Calculated properties

Compound; Case; Theory; Remark; Result
CH3C adsorbed on Co(0001); -; rev-vdW-DF2; this method missed its lab check; formation energy (against CH4(g) and H2(g)) 1.32 eV
interstitial O in amorphous Ga-Zn oxide (Ga:Zn = 1:2); at a site where it rests at charge 0 as a peroxide ion, with O bonded to Ga at 1.89 Å, Zn at 2.03 Å, and O bonded to Zn at 2.05 Å, Zn at 2.23 Å, Zn at 2.24 Å, Fermi level at the conduction band minimum, against ½O2; DD-PBE0; "a learned potential made the glass; not checked against measurements, and a related check on crystals missed; a single hole may be bound too weakly; one site in one model"; formation energy (charge -1) -1.11 eV
H at an O vacancy site in amorphous In Ga oxide with In and Ga in the atomic ratio 1:5; mean over 11 sites with 3 Ga around the site, Fermi level at the conduction band minimum, against ½O2 and ½H2; HSE06; "a learned potential made the glass; not checked against measurements"; formation energy (charge +1) 3.76 eV
interstitial O near the interface of amorphous HfO2 on amorphous SiO2; 0.3 Å into the amorphous HfO2 from interface 2, bonded to 2 O at charge +2, bonded to 1 Hf + 1 Si at charge -2, Fermi level at the VBM of amorphous HfO2, against O2 molecules; HISS; "one site in one model; probably a metastable form; not checked against measurements"; "formation energy (charge +1) -0.04 eV; formation energy (charge 0) 1.18 eV"
Hf(N(CH3)2)3N adsorbed on Hf/N-terminated HfN(100); -; RPBE//rev-vdW-DF2; "the same calculation in rev-vdW-DF2 missed its lab check; the program warned about an electronic state"; formation energy (against Hf(s), CH4(g), NH3(g) and H2(g)) 3.92 eV
Cu(CH3N(CH3)CH2CH(CH2)O)(dmap) adsorbed on Al-terminated θ-CuAl2(001); dmap: 1-dimethylamino-2-propoxide; rev-vdW-DF2; "this method missed its lab check; a bond is so stretched that an adsorbate may be little more than its pieces"; formation energy (against Cu(s), CH4(g), H2O(g), NH3(g) and H2(g)) 6.40 eV
COH on the Al/Sc-terminated (111) surface of Al₃Sc; -; r²SCAN+rVV10//rev-vdW-DF2; the same calculation in rev-vdW-DF2 missed its lab check; formation energy (against CH4(g), H2O(g) and H2(g)) 2.37 eV
Ti(cyclo[CCHCHCHCHCH])(C6H6) adsorbed on Al-terminated γ-TiAl(110); -; RPBE//rev-vdW-DF2; the same calculation in rev-vdW-DF2 missed its lab check; formation energy (against Ti(s), CH4(g) and H2(g)) 14.34 eV
interstitially incorporated N₂ molecule in amorphous indium-gallium oxide (In:Ga molar ratio of 3:1); EF = E_CBM, with respect to N₂(g), site bordering a void, geometry at charge 0: N₂ molecule, both N atoms without metal bonds; HISS; "a learned potential made the glass; not checked against measurements; without dispersion; one site in one model"; formation energy (charge 0) 1.45 eV
SiOCH(CH₃)₂(ads) on Si-terminated TiSi₂(111), C54 phase; -; r²SCAN+rVV10//rev-vdW-DF2; the same calculation in rev-vdW-DF2 missed its lab check; formation energy (against CH4(g), H2O(g), SiH4(g) and H2(g)) 1.38 eV
CH₃C(CH₃)NCCHN on the Co/Si-terminated (100) surface of CoSi; -; rev-vdW-DF2; this method missed its lab check; formation energy (against CH4(g), NH3(g) and H2(g)) 5.29 eV
ring-C6 adsorbed on Si-terminated IrSi(011) (axes b < a < c); ring-C6: a ring of bare carbon atoms; optB88-vdW//rev-vdW-DF2; the same calculation in rev-vdW-DF2 missed its lab check; formation energy (against CH4(g) and H2(g)) 12.17 eV
Cl_O in amorphous In-Ga-Zn-O (In:Ga:Zn = 1:3:6); O site, original bond lengths 1.82 Å (Ga), 1.87 Å (Zn), 1.94 Å (Zn), Fermi energy at the CBM, relative to ½Cl₂ and ½O₂; DD-PBE0; "a learned potential made the glass; not checked against measurements; one site in one model"; formation energy (charge +1) 2.66 eV
SiBrN(CH₃)₂ on the Si-terminated (110) surface of Mo₃Si; -; RPBE//rev-vdW-DF2; the same calculation in rev-vdW-DF2 missed its lab check; formation energy (against CH4(g), NH3(g), SiH4(g), HBr(g) and H2(g)) 0.78 eV
CHCCHCHC adsorbed on the N-terminated (101̄1) surface of ε-TaN; -; optB88-vdW//rev-vdW-DF2; the same calculation in rev-vdW-DF2 missed its lab check; formation energy (against CH4(g) and H2(g)) 4.70 eV
H_i at the Si₃N₄/Al₀.₂₅Ga₀.₇₅N interface for both polarities of Al₀.₂₅Ga₀.₇₅N; 1.4 Å into the amorphous Si3N4 from interface 1, the metal face, (0001), of Al0.25Ga0.75N against Si3N4, bonded to 1 N at charge +1, bonded to 1 Si at charge -1, Fermi level at the VBM of Al0.25Ga0.75N, against H2 molecules; HSE06; "one site in one model; not checked against measurements"; formation energy (charge +1) -2.83 eV